Calculated properties

Formula, Case, Theory, Remark, Relative energy of the upright or heaped isomer with respect to the flat-lying isomer [eV]
Mn6/Cu(100), no reaction with the surface, RPBE, "the same calculation in r2SCAN+rVV10 missed its lab check; a larger cell may hold a lower, longer shape", 0.57